Computed values

| compound | space group | case | functional | remark | result |
|---|---|---|---|---|---|
| the gas-phase dissociative ionization e⁻ + SeH(hmds) → SeH + hmds⁺ (rearranged) + 2 e⁻ | - | hmds: bis(trimethylsilyl)amido | r²SCAN-D4//ωB97X-D3(BJ) | not checked against measurements | thermodynamic threshold energy at 0 K 8.12 eV |
| ordered AlSb0.125As0.875 | No. 216 | P_i defect, an ordered alloy | HSE06 hybrid DFT | - | minimum P–Al interatomic distance in charge state +1 2.24 angstrom; minimum P–As interatomic distance in charge state 0 2.25 angstrom; minimum P–Al interatomic distance in charge state -1 2.26 angstrom |
| a-InGaO (In:Ga = 2:1) | - | O atom (bonded to 2 In and 1 Ga; 2.80 Å from the defect) at an O vacancy holding one H (charge +1; as H on metal; the missing O was bonded to 2 In and 1 Ga; nearest metals Ga at 1.9 Å, In at 2.3 Å, In at 2.6 Å, In at 3.2 Å and In at 3.4 Å) | r2SCAN meta-GGA | such values missed their lab check; a learned potential made the glass | C_Q (e²qQ/h) of ¹⁷O 6.43 MHz; η (EFG) 0.13 |
| reaction Ni(acac)2(g) + 1/2 Si2H6(g) → NiSi(s) + 2 Hacac(g) + 1/2 H2(g) | - | Hacac: acetylacetone (enol), acac: acetylacetonate | ωB97M(2) with measured sublimation enthalpies and rev-vdW-DF2's formation energy of the solid | the same calculation in ωB97M-V missed its lab check | ΔHr at 298 K -1.22 eV |
| Ir(CH2CHCHCH2)Cp adsorbed on Ir(100) | - | - | RPBE//rev-vdW-DF2 | the same calculation in rev-vdW-DF2 missed its lab check | formation energy (against Ir(CH2CHCHCH2)Cp(g)) 0.16 eV; energy of formation from Ir(s), CH4(g) and H2(g) 12.37 eV |
| corundum (Al2O3) | - | (Ge_Al–Mg_Al) defect complex, charge +1, spin 1/2, about C1 symmetry, nucleus: O with 4 Al at 1.87 to 2.03 Å, 2.56 Å from the atom with the most spin | DD-PBE0 on HSE06 geometries | HSE06, which gave the structure, may spread the hole too far | ¹⁷O hyperfine coupling (Axx + Ayy + Azz)/3 -14.1 MHz; electron–nuclear dipolar coupling constant T for ¹⁷O (A∥ = A_iso + 2T) -17.1 MHz; Voronoi atomic spin population ρ 0.095 electrons |
| hydroxylated α-cristobalite SiO2(101) (single silanols, 4.9 OH/nm²) | - | band of the Hf-O stretch of OH bonded to Hf (the highest in wavenumber of 3 such; one mode per cell) at the reacting site before the step Hf-O-H* + AlMe3 → Hf-O-AlMe2* + CH4 (earlier: HfCl4 binds at O-H and loses Cl as HCl, then H2O replaces the grafted group's Cl with OH, releasing HCl (three times)), 1.6 nm² cell | r²SCAN+rVV10 | not checked against measurements; less sure, as it couples to atoms that were held | IR intensity per cell from the dynamic dipole normal to the surface 96 km/mol |
| TaN(100) (cubic, clean, distorted) | - | C atom (bonded to H, 2 C and Ru; one of 6 alike) of intact adsorbed Ru(EtCp)2, coverage 0.65 per nm² | r²SCAN+rVV10 | the thin slab distorts; the surface is metastable, as it has a lower form; a lower magnetic state wasn't used; partly dissociated, with a bond stretched by over 18%; a bond of the surface opens | internuclear distance of the carbon-hydrogen bond 1.08 angstrom; minimum C–C bond length 1.41 angstrom; largest bonded C–C distance 1.42 angstrom; internuclear distance of the carbon-ruthenium bond 2.50 angstrom; z coordinate relative to the highest non-hydrogen atom of the slab without adsorbate 4.2 angstrom |
| monoclinic Ga2O3 | - | (Fe_Ga–Li_Ga) defect complex, charge 0, spin 5/2, on the Ga site with 4 O at a mean 1.84 Å and the Ga site with 6 O at a mean 2.00 Å, about C1 symmetry, nucleus: Ga with 6 O at 1.93 to 2.07 Å, 4.68 Å from the atom with the most spin | HSE06 hybrid DFT | - | CQ(⁶⁹Ga) 12.6 MHz; quadrupole asymmetry parameter 0.44; Voronoi atomic spin population ρ -0.007 electrons; PAW-sphere s spin population of the atom -0.004 electrons; p contribution to the site's PAW-sphere spin magnetisation -0.007 electrons |
| H interstitial in an amorphous In-Mg mixed oxide (In:Mg = 5:1 by moles of metal) | - | 145-atom sample no. 2, Fermi level at the conduction band minimum, against ½H2 | r2SCAN meta-GGA | a learned potential made the glass; not checked against measurements; the trap may ionise in a larger cell; includes a lasting rearrangement of the glass | formation energy at the energetically preferred site for a hydroxyl beside a pair of trapped electrons, net charge -1 0.45 eV |
| aqueous conversion of [Zn(C7H3NO4)(H2O)4] (octahedral, singlet, ligand bound by 1 carboxyl O and 1 ring N) to [Zn(C7H3NO4)(H2O)2] (trigonal bipyramidal, singlet, ligand bound by 2 carboxyl O and 1 ring N) | - | balanced by liquid water; ligand, in any protonation state: dipicolinate | r²SCAN-D4/SMD//B3LYP-D4 with no outer waters | not checked against measurements | ΔG° at 25 °C -12.4 kJ mol⁻¹ |
| amorphous phase of In-Ga-Zn-O with 2:1:2 cation stoichiometry | - | Zn atom (neighbours O at 1.90, 1.97 and 1.99 Å; H at 1.84 Å; nearest metal In at 2.97 Å; 1.84 Å from the defect) at an O vacancy holding two H (charge +2; as one H on metal and a hydroxyl; the missing O was bonded to 3 In and 1 Zn; nearest metals Zn at 1.9 Å, In at 2.1 Å, In at 2.2 Å, Ga at 3.7 Å and In at 3.8 Å) | HSE06 on r²SCAN geometries | such values missed their lab check; a learned potential made the glass | nuclear quadrupole coupling constant C_Q of ⁶⁷Zn -24.1 MHz; η (EFG) 0.82 |
| the aqueous cleavage of the Zn-Te bond of Zn(OH)(H2O)2-TeH (a cluster model of ZnTe) by water | - | 3 further explicit waters, in pure water, hydrolysis | PBE0-D3(BJ)/SMD//B3LYP-D4 | this method missed its lab check; the vibrations don't confirm a saddle; includes the metal's uptake of water; the metal may hold too few waters | ΔG‡ (Zn–Te cleavage, 25 °C, vs. separated reactants) 36.0 kJ mol⁻¹ |
| Si(100)-(2×1) with the dangling bond of each dimer atom saturated by H | - | gain peak (mostly the antisymmetric deformation of CH3 bonded to C) in the infrared difference spectrum (after less before, reacting groups only, field normal to the surface, 20 cm-1 line width) of the step Si-H* + Ru(EtCp)(dmpd) → Si-Ru(EtCp)* + Hdmpd (dmpd = 2,4-dimethylpentadienyl), 1.2 nm² cell | r²SCAN+rVV10 | not checked against measurements; the product may have lower forms | ΔIIR gained per cell (equal-height single line) 1.2 km/mol |
| rock-salt ZnO co-doped with 4.17 at.% Li and 4.17 at.% Sc (cation basis) | - | stress-free, one quasi-random Zn44Li2Sc2O48 cell | HSE06 on r²SCAN+rVV10 geometries | not checked against measurements | VBM relative to wurtzite, aligned at the anions -0.02 eV; CBM relative to wurtzite CBM (aligned at the anions) 0.31 eV |
| amorphous In-Ga-Zn oxide (In:Ga:Zn = 5:1:3) | - | O atom (bonded to 2 In and 2 Zn; 3.94 Å from the defect) at an O vacancy holding two H (charge +2; as one H on metal and a hydroxyl; the missing O was bonded to 2 In, 1 Ga and 1 Zn; nearest metals In at 2.2 Å, Zn at 2.2 Å, In at 2.3 Å, Ga at 2.3 Å and In at 3.4 Å) | LAK on r²SCAN geometries | such values missed their lab check; a learned potential made the glass | C_Q (e²qQ/h) of ¹⁷O -2.07 MHz |